Simulation summary

gaseous InH3(OMe2) (name: (dimethyl ether)trihydridoindium) was studied in B2GP-PLYP-D3(BJ)//ωB97X-D3(BJ) (remark: not checked against measurements; DFT may falsely share the charge between the ion's pieces), where its AIE (cation rearranges) equals 8.48 eV.
gaseous 1,3-C4H6 (name: 1,3-butadiene) was studied in r²SCAN-D4//ωB97X-D3(BJ), where its adiabatic ionization potential equals 8.62 eV.
Within r²SCAN-D4//ωB97X-D3(BJ), gaseous CCl2I2 (name: dichlorodiiodomethane) (remark: not checked against measurements) is found to have an AIE (cation rearranges) of 8.95 eV, an electron affinity (vertical) of 1.33 eV, an AEA of 2.16 eV and a first VDE of the corresponding monoanion of 2.77 eV.
Within ωB97M-V//ωB97X-D3(BJ), gaseous SCl (name: sulfur monochloride) is found to have an adiabatic ionization potential of 9.58 eV and an AEA of 2.48 eV.
Within r²SCAN-D4//ωB97X-D3(BJ), gaseous B(CF3)3 (name: tris(trifluoromethyl)borane) (remark: not checked against measurements; the ion is at best metastable) is found to have an AIE (cation rearranges) of 9.83 eV.
gaseous RuCl3(NH2) (name: amidotrichlororuthenium) was studied in B2GP-PLYP-D3(BJ)//ωB97X-D3(BJ) (remark: not checked against measurements), where its adiabatic ionization potential equals 8.79 eV and its electron affinity (vertical) equals 1.96 eV.
gaseous isoprene (name: 2-methyl-1,3-butadiene) was studied in r²SCAN-D4//ωB97X-D3(BJ), where its adiabatic ionization potential equals 8.37 eV.
gaseous CF2I (name: difluoroiodomethyl radical) was studied in PBE0-D3(BJ)//ωB97X-D3(BJ), where its adiabatic ionization potential equals 8.15 eV.